At the r2SCAN level, trigonal ordered CaGa1.5Al0.5 [P3m1, #156] shows a shear modulus of elasticity of 48 GPa and a Young modulus of 112 GPa.
According to PBE, rhombohedral BC8N [R3m, #160] has a shear modulus of elasticity of 481 GPa and a Young modulus of 1041 GPa.
At the r²SCAN+rVV10 level, cubic calcium indate (CaIn2O4) [Fd-3m, #227] shows a shear modulus of elasticity of 39.5 GPa and a Young modulus of 108 GPa.
According to r2SCAN, orthorhombic La3Sb2Te [Immm, #71] has a shear modulus of elasticity of 32 GPa and a Young modulus of 81 GPa.